Calculated properties

Ru₃IrO₈ (space group P2/m) by MACE-MPA-0 (machine-learned potential) -> VRH shear modulus G 77.40 GPa, VRH Young's modulus 209.5 GPa, VRH Poisson's ratio 0.353, polycrystalline longitudinal sound velocity 6.586 km/s, transverse sound velocity v_t of the polycrystalline aggregate 3.139 km/s, Θ_D (elastic) 472.9 K
HfPdBi (space group I4mm) by PET-OMat-S (machine-learned potential) -> VRH shear modulus G 19.62 GPa, VRH Young's modulus 54.71 GPa, stiffness matrix element C11 123.2 GPa, stiffness matrix element C12 85.77 GPa, stiffness matrix element C13 68.91 GPa, stiffness matrix element C33 97.92 GPa
Y6GaC2Pb (space group P4/mmm) by PET-OMAD-S (machine-learned potential) -> VRH shear modulus G 66.34 GPa, VRH Young's modulus 155.0 GPa, stiffness matrix element C11 180.9 GPa, stiffness matrix element C12 26.17 GPa, stiffness matrix element C13 26.41 GPa, stiffness matrix element C33 181.6 GPa
In5P3Sb2 (space group I-4m2) by GGA-PBEsol -> VRH shear modulus G 25.57 GPa, VRH Young's modulus 66.40 GPa, stiffness matrix element C11 95.26 GPa, stiffness matrix element C12 27.00 GPa, stiffness matrix element C13 43.24 GPa, stiffness matrix element C33 77.12 GPa
scandium aluminate (space group R32) by MACE-MPA-0 (machine-learned potential) -> VRH shear modulus G 97.54 GPa, VRH Young's modulus 249.9 GPa, stiffness matrix element C11 350.7 GPa, stiffness matrix element C12 144.8 GPa, stiffness matrix element C13 108.7 GPa, stiffness matrix element C33 297.9 GPa [expt.: ScAlO3 (perovskite, Pnma): shear modulus 140 GPa (isotropic aggregate value)]
Hf2GeSiO8 (space group I-4) by MACE-MPA-0+D3(BJ) (machine-learned potential) -> VRH shear modulus G 101.8 GPa, VRH Young's modulus 266.6 GPa, stiffness matrix element C11 422.4 GPa, stiffness matrix element C12 172.8 GPa, stiffness matrix element C13 146.9 GPa, stiffness matrix element C33 340.5 GPa
potassium bismuthate (space group R3̄) by PBEsol+D3 -> VRH shear modulus G 23.79 GPa, VRH Young's modulus 62.80 GPa, stiffness matrix element C11 120.5 GPa, stiffness matrix element C12 68.50 GPa, stiffness matrix element C13 27.71 GPa, stiffness matrix element C33 71.16 GPa
ordered FeGe₀.₅Si₀.₅ (space group P2₁) by PET-OMat-S (machine-learned potential) -> VRH shear modulus G 107.9 GPa, VRH Young's modulus 268.7 GPa
Li₃Cl₂I (space group I4/mmm) by DFT-LDA -> VRH shear modulus G 21.09 GPa, VRH Young's modulus 51.96 GPa, VRH Poisson's ratio 0.232, polycrystalline longitudinal sound velocity 4.373 km/s, transverse sound velocity v_t of the polycrystalline aggregate 2.584 km/s, Θ_D (elastic) 318.6 K
Co₃Cu (space group Pm3̄m) by MEAM (force field) -> VRH shear modulus G 79.82 GPa, VRH Young's modulus 208.2 GPa, frequency of the highest optical mode at Γ in the computed cell 232.4 cm⁻¹, ΔH_mix from the Fm3̄m end members Cu and Co 131.0 meV atom⁻¹, VRH Poisson's ratio 0.304, polycrystalline longitudinal sound velocity 5.688 km/s
MgGe₂O₅ (space group Cmcm) by GGA-PBE -> VRH shear modulus G 71.75 GPa, VRH Young's modulus 187.1 GPa, VRH Poisson's ratio 0.304, polycrystalline longitudinal sound velocity 7.372 km/s, transverse sound velocity v_t of the polycrystalline aggregate 3.911 km/s, Θ_D (elastic) 584.3 K
LiAgO (space group I4/mmm) by SevenNet-0 (machine-learned potential) -> VRH shear modulus G 21.44 GPa, VRH Young's modulus 56.21 GPa, stiffness matrix element C11 83.03 GPa, stiffness matrix element C12 50.13 GPa, stiffness matrix element C13 26.11 GPa, stiffness matrix element C33 79.13 GPa